| Crystal | Symmetry | Functional | Bulk modulus K [GPa] |
|---|---|---|---|
| GeSiAs2O | Cc | PBEsol | 30 |
| MgZrTiO$_5$ | Amm2, No. 38 | SevenNet-0 (machine-learned potential) | 145 |